Simulation summary

A complex of a chlorine atom occupying a carbon lattice site and an arsenic atom occupying a silicon lattice site in 4H-carborundum (4H polytype, charge -1, spin 1/2, on the hexagonal site of C and the hexagonal site of Si, about C1 symmetry, nucleus: Si with 3 C at 1.83 to 1.84 Å and 1 Cl at 2.40 Å, with the most spin) was studied in HSE06 (remark: the isotropic part lacks core polarization), where its isotropic ²⁹Si hyperfine coupling a equals -87.1 MHz and its axial ²⁹Si hyperfine coupling b (A∥ = a + 2b) equals -39.1 MHz.

Within DD-PBE0 on HSE06 geometries, a complex of sodium at an interstitial site and substitutional platinum in diamond cubic elemental silicon in Fd3̄m, cubic (charge 0, spin 1/2, about C1 symmetry, nucleus: Si with 4 Si at 2.33 to 2.36 Å, 3.96 Å from the atom with the most spin) (remark: the ground state is unsure; the isotropic part lacks core polarization) is found to have an isotropic ²⁹Si hyperfine coupling a of -18.9 MHz and an axial ²⁹Si hyperfine coupling b (A∥ = a + 2b) of -3.50 MHz.

Within DD-PBE0 on HSE06 geometries, a technetium atom occupying a silicon lattice site in beta-trisilicon tetranitride in P6₃/m, hexagonal (charge +1, spin 1, about Cs symmetry, nucleus: Si with 4 N at 1.72 to 1.76 Å, 3.23 Å from the atom with the most spin, mean of 2 alike) (remark: the isotropic part lacks core polarization) is found to have an isotropic ²⁹Si hyperfine coupling a of -9.71 MHz and an axial ²⁹Si hyperfine coupling b (A∥ = a + 2b) of -1.20 MHz.

Within PBEsol on HSE06 geometries, a complex of a phosphorus atom occupying a silicon lattice site and a hafnium atom occupying a silicon lattice site in low quartz (silicon(IV) oxide) (charge 0, spin 1/2, about C1 symmetry, nucleus: Si with 4 O at 1.61 to 1.62 Å, 3.04 Å from the atom with the most spin) (remark: this charge is never the stable one; the isotropic part lacks core polarization) is found to have an isotropic ²⁹Si hyperfine coupling a of -40.3 MHz and an axial ²⁹Si hyperfine coupling b (A∥ = a + 2b) of -3.20 MHz.